compound & system & method & remark & ΔE$_{seg}$ for the lowest-energy segregation site, bulk Mo interstitial reference (negative = attractive) [eV] \\
\hline
N at the coincidence interface of Mo(110) with two sheets of graphene & a single solute atom per 1.12 nm², 16:22 in-plane cell ratio, misoriented by 6.2°, graphene strained -0.1%/-2.6% & rev-vdW-DF2 & not checked against measurements; an idealized interface, with no sites tried inside the graphene & -1.52 \\